{"formula": "cubic Zr6PtIn", "sg": "Pm-3", "case": "neutral Pt vacancy defect, 32 atoms/cell", "xc": "DFT (PBEsol)", "density of states within about 0.4 eV of the Fermi energy [states/eV per atom]": 1.049}
{"formula": "Li2Ta3N5", "sg": "C2/m", "case": "Nb substituting for Ta (site 2 of 3), 5.56% Nb", "xc": "HSE06 hybrid DFT", "density of states within about 0.4 eV of the Fermi energy [states/eV per atom]": 0.090}